| formula | symmetry | system | theory | electronic DOS in a window of about ±0.4 eV centered on the Fermi energy [states/eV per atom] |
|---|---|---|---|---|
| A15 IrNb3 | - | Lu_Nb defect, 4.17% Lu | DFT (r2SCAN) | 0.646 |
| L12 InPt3 | Pm-3m | Bi_In defect, 1 in 8 | vdW-DF3-opt2 | 0.647 |